Computed values

We ran PET-OMAD-S (machine-learned potential) on Cs2ZnCl2Br2 (I4/mmm) and found that its Hill shear modulus is 7.36 GPa, its Young's modulus E in the Hill approximation is 19.29 GPa, its elastic constant C11 is 30.74 GPa, its elastic constant C12 is 11.51 GPa, its elastic constant C13 is 9.71 GPa and its elastic constant C33 is 30.14 GPa.